Computed values

When the (110) surface of V2AgO6 (P-1) (9.9 Å film) is calculated with HISS, the E<sub>vac</sub> − E<sub>VBM</sub> is 8.55 eV.

We ran TASK on rhombohedral KClF<sub>6</sub> (#148) and found that its reciprocal of the direction-averaged inverse hole effective mass is 5.051 m₀.

We ran HSE06 on a neutral native As interstitial in tetragonal FeZrAs<sub>2</sub> (#129) (32-atom supercell, elemental reference states) (remark: doubtful: it includes the strain energy of another functional's geometry) and found that its formation enthalpy is 4.47 eV.

We ran HISS on the (11-20) surface of Ga2Al2N3P (R3m) (4.9 Å film) and found that its computed direct gap E<sub>g</sub>,dir is 2.209 eV.

When Ni4Zn (I4/m) is calculated with vdW-DF2, the electronic DOS in a window of about ±0.2 eV centered on the Fermi energy is 1.207 states/eV per atom, the electron spin polarization in an energy window around E<sub>F</sub> is -56.64 % and the maximum local spin moment is 0.324 μ_B.

We ran HSE06+D3 on rhombohedral MgSbSe<sub>3</sub> (#148) and found that its atomic volume is 27.0 A^3/atom.

When tetragonal PtAgCu<sub>2</sub> (#123) is calculated with r²SCAN, the electronic DOS in a window of about ±0.4 eV centered on the Fermi energy is 0.374 states/eV per atom.

We ran PBEsol on trigonal Hf<sub>6</sub>NiTe<sub>2</sub> (#157) and found that its electronic DOS in a window of about ±0.4 eV centered on the Fermi energy is 0.635 states/eV per atom.

We ran HSE12s on rhombohedral LaNiCuGa(11-20) (#160) (8.4-Å-thick slab) and found that its computed bandgap is 0.00 eV.

When triclinic V<sub>2</sub>Se<sub>3</sub>(001) (#2) (7.8-Å-thick slab) is calculated with HSE06 (remark: not the ground state; doubtful: this k-mesh is coarse for a metal), the E<sub>vac</sub> − E<sub>VBM</sub> is 5.66 eV.

When Ga incorporated on the Hf sublattice in tetragonal Hf<sub>2</sub>Si (#140) (1-in-16 replacement) is calculated with HSE06, the electronic DOS in a window of about ±0.4 eV centered on the Fermi energy is 0.363 states/eV per atom.

We ran r²SCAN on S substituting for N (4-fold site) in Nb4N5 (I4/m) (1 in 20) and found that its electronic DOS in a window of about ±0.4 eV centered on the Fermi energy is 0.306 states/eV per atom.

We ran r²SCAN on V4AuC2S (P-6m2) and found that its a is 3.039 Å and its unit-cell edge length c is 11.81 Å.

When RhNi3 (Pm-3m) is calculated with PBEsol, the atomic volume is 11.3 A^3/atom.

We ran HSE06 on hexagonal HNiOCl(11-20) (#186) (6.6-Å-thick slab) and found that its surface formation energy is 0.37 J/m2.

When trigonal In<sub>5</sub>AlAs<sub>6</sub>(10-10) (#157) (6.4-Å-thick slab) is calculated with r2SCAN+D3(BJ), the surface formation energy is 0.70 J/m2.

When F substituting for O (site 6 of 12) in gamma-CuMoO4 (P-1) (1 in 24) is calculated with r²SCAN, the a is 6.317 Å, the lattice constant b is 8.007 Å, the unit-cell edge length c is 9.708 Å, the mean nearest-neighbor distance d<sub>NN</sub> of the dopant site is 1.915 Å and the atomic volume change ΔΩ/Ω<sub>0</sub> is 0.331 %.

We ran r2SCAN+D3(BJ) on the (11-20) surface of RbBrF2 (R-3m) (6.8 Å film) and found that its E<sub>vac</sub> − E<sub>VBM</sub> is 6.15 eV.

When a thin (010)-oriented layer of Ag<sub>2</sub>Cu<sub>2</sub>TeO<sub>6</sub> (thickness ≈ 9 Å, indices referred to the ordered cell) is calculated with HSE06 (remark: not the ground state; doubtful), the computed bandgap is 1.69 eV.

When Nb3B4 (C2/m) is calculated with r²SCAN, the electronic DOS in a window of about ±0.4 eV centered on the Fermi energy is 0.287 states/eV per atom.

We ran PBEsol on hexagonal ordered Sn<sub>0.5</sub>Si<sub>0.5</sub>O<sub>2</sub> (#186) and found that its ΔH<sub>f</sub> is -2.04 eV per atom.

When tetragonal ordered Cd<sub>0.5</sub>Hg<sub>0.25</sub>Zn<sub>0.25</sub>S (#121) is calculated with PBEsol, the C33 is 80.88 GPa, the C44 is 29.51 GPa, the Γ-point frequency of the computational cell's topmost phonon branch is 302.2 1/cm, the Poisson's ratio ν<sub>H</sub> in the Hill approximation is 0.357, the polycrystalline longitudinal sound velocity is 4.110 km s⁻¹ and the v<sub>t</sub> (polycrystal) is 1.935 km s⁻¹.

We ran r2SCAN+rVV10 on the (101) surface of Hf5NbRu4 (P4/mmm) (12.6 Å film) and found that its electronic DOS in a window of about ±0.2 eV centered on the Fermi energy is 0.509 states/eV per atom.

When a 2D sheet of monoclinic CaOCl (#12) (1 monolayer) is calculated with r2SCAN+D3(BJ), the energy of cleavage is 0.22 J/m2.

When orthorhombic Y<sub>2</sub>Ni<sub>2</sub>Sn(010) (#71) (8.3-Å-thick slab) is calculated with v2-sregTM, the computed bandgap is 0.00 eV.

We ran mBEEF on a neutral vacancy on the Ag sublattice (site 2 of 4) in tetragonal AgAl (#107) (supercell of 24 atoms) and found that its electronic DOS in a window of about ±0.4 eV centered on the Fermi energy is 0.348 states/eV per atom.

When trigonal ordered Cd<sub>0.25</sub>Hg<sub>0.5</sub>Zn<sub>0.25</sub>S(11-20) (#156) (6.1-Å-thick slab) is calculated with r²SCAN, the computed direct gap E<sub>g</sub>,dir is 1.879 eV.

We ran vdW-DF-cx on Rb incorporated on the Ba sublattice in orthorhombic BaCd<sub>2</sub> (#74) (1-in-8 replacement) (remark: doubtful: it includes the strain energy of another functional's geometry) and found that its substitution energy is 1.10 eV.

When Si incorporated on the Al sublattice (14-fold site) in tetragonal ScTiCu<sub>4</sub>Al<sub>2</sub> (#123) (1-in-8 replacement) is calculated with r²SCAN, the electronic DOS in a window of about ±0.4 eV centered on the Fermi energy is 0.292 states/eV per atom.

When a neutral Li-on-Y antisite in monoclinic Li<sub>2</sub>YScSe<sub>4</sub> (#10) (32-atom supercell, elemental reference states) is calculated with HSE06 (remark: doubtful: it includes the strain energy of another functional's geometry), the formation enthalpy is 5.82 eV.

When the (110) surface of HgSb2 (I41/amd) (4.1 Å film) is calculated with PBEsol, the computed direct gap E<sub>g</sub>,dir is 0.667 eV.

We ran DD-RSH-CAM on a neutral vacancy on the Te sublattice (site 5 of 6) in trigonal CdZn<sub>5</sub>Te<sub>6</sub> (#156) (supercell of 36 atoms) and found that its computed max. energy gap near E<sub>F</sub> is 2.159 eV and its computed E<sub>LUMO</sub> − E<sub>HOMO</sub> is 2.159 eV.